Simulation summary

Formula & Space group & Method & Result \\
\hline
GaAlS$_3$ & Cc, No. 9 & r²SCAN+SOC & valence-band spin splitting Δ$_v$ 1 meV; SOC-induced conduction-band spin splitting 0.00 meV \\
KAgPuTe$_3$ & Cmcm, No. 63 & r²SCAN+rVV10 & mean energy of the filled plutonium 5f states measured from the valence band edge -1.35 eV; tellurium 5s occupation number per atom 1.7; mean energy of the filled tellurium 5s states measured from the valence band edge -10.42 eV; tellurium 5p occupation number per atom 4.5; mean energy of the filled tellurium 5p states measured from the valence band edge -1.83 eV \\
MgPtAuZn & F$\bar{4}$3m, No. 216 & r2SCAN & platinum 5d occupation number per atom 9.4; occupied Pt 5d band center relative to the Fermi level -3.18 eV; gold 5d occupation number per atom 9.8; occupied Au 5d band center relative to the Fermi level -5.18 eV; zinc 3d occupation number per atom 10; occupied Zn 3d band center relative to the Fermi level -7.60 eV \\
V$_2$Mo & C2/m, No. 12 & r2SCAN & position of the reflectivity dip 410 nm; reflectance at the local minimum of the reflection spectrum 54 % \\